Computed values

| Crystal | Symmetry | Theory | VRH shear modulus G [GPa] | E_Hill [GPa] | Elastic stiffness c11 [GPa] | Elastic stiffness c12 [GPa] | Elastic stiffness c13 [GPa] | Elastic stiffness c33 [GPa] |
|---|---|---|---|---|---|---|---|---|
| MoTa4VC6 | P-3m1, no. 164 | PET-OMAD-S (machine-learned potential) | 159.8 | 408.0 | 507.0 | 180.7 | 227.9 | 449.1 |